DFT results

CaAl2Se4 [I422], (100) surface, 3.7 Å film | SCAN | electron affinity (EA) 2.89 eV
KNiAu3C6N6 [P312], neutral N-on-C antisite, 34-atom cell, from the pure elements | DFT-r2SCAN | formation enthalpy 0.95 eV
AuCoS2 [R-3m], (10-10) surface, 3.8 Å film | DFT-r2SCAN | mean nearest-neighbor separation 2.193 Å | distance between the top and bottom atomic planes of the slab 4.268 Å | smallest interatomic separation 2.069 Å
(112̄0) LiLuTe₂ surface [P3̄m1], 4.2-Å-thick slab | PET-MAD-S 1.6 (machine-learned potential) | surface energy σ 0.34 J m⁻²
(110) Ba₄SrAu₅ surface [P4/mmm], 11.0-Å-thick slab | DFT-HSE06 | calculated electronic band gap 0.00 eV
In₇AlPSb₇ [Pm], substitutional mercury on the indium site (site 6 of 7), 7.14% Hg doping | DFT-PBEsol | a 6.599 Å | cell parameter along the b axis 5.618 Å | cell parameter along the c axis 10.98 Å | avg. dopant–NN distance (10 neighbors) 3.295 Å | volume change per atom -0.413 %
(100) BaGa₃Al surface [I4mm], 9.1-Å-thick slab | WC | E_vac − EF 3.50 eV
Cs₂KRhCl₆ [Fm3̄m] | r2SCAN+SOC | directionally averaged hole effective mass (harmonic mean) 4.703 m0
(100) PtCu₃ surface [I4/mmm], 7.4-Å-thick slab | rev-vdW-DF2 | E_vac − EF 5.15 eV
VCo₅Zn₂ [I4/mmm], neutral cobalt monovacancy (next to 6 Co, 2 V and 4 Zn), relative to the pure elements, supercell of 32 atoms | DFT-PBEsol | formation enthalpy 1.68 eV
(010) Ga₅P₄Sb surface [Cm], 5.9-Å-thick slab | SevenNet-0 (machine-learned potential) | surface energy σ 0.60 J m⁻²
Mg₅In₄Ga [P4/mmm], neutral indium monovacancy (site 2 of 2), 40-atom simulation cell | DFT-r2SCAN | mean outward relaxation of the nearest neighbours around the defect -0.032 Å | largest displacement of a host atom 0.070 Å